{"formula": "TaWS₂Se₂", "sg": "R3m", "case": "V(W)⁰, supercell of 24 atoms", "xc": "optB88-vdW", "electronic density of states near the Fermi level (within about 0.4 eV) [states/eV per atom]": 0.641}
{"formula": "orthorhombic LaInO3", "sg": "Pnma", "xc": "DD-RSH-CAM", "calculated width of the largest electronic gap close to EF [eV]": 5.369, "calculated gap between the highest occupied and lowest unoccupied levels [eV]": 5.369}
{"formula": "VPdNi4", "sg": "F-43m", "case": "Au substituting for Pd, 1 in 4", "xc": "GGA-PBEsol", "ΔE_sub [eV]": 0.2}
{"formula": "MnPt2Sn4", "sg": "R-3m", "xc": "PET-OMat-S (machine-learned potential)", "atomic volume [A^3/atom]": 22}